DFT results

At the LDA level, orthorhombic NiGe (Pnma) (+2.4% strain applied along the [100] axis) shows a density of states within about 0.2 eV of the Fermi level of 0.310 states/eV per atom.
According to r²SCAN+rVV10, Ag2CuSn (P3m1) (at p = 5 GPa) has a density of states within about 0.2 eV of the Fermi level of 0.323 states/eV per atom.